DFT results

Hf2SnZrSe8 (P3m1) / HISS / calculated minimum direct band gap: 1.955 eV
AuAgPt2 (P2/m, No. 10), (001) plane strained biaxially by +2%, remaining dimensions unchanged / r²SCAN / density of states within about 0.2 eV of the Fermi energy: 0.486 states/eV per atom / ⟨v_F⟩: 6.303 10⁵ m/s / E_strained − E_unstrained: 17.53 meV per atom / mean in-plane normal stress in the tension-positive convention: 8.053 GPa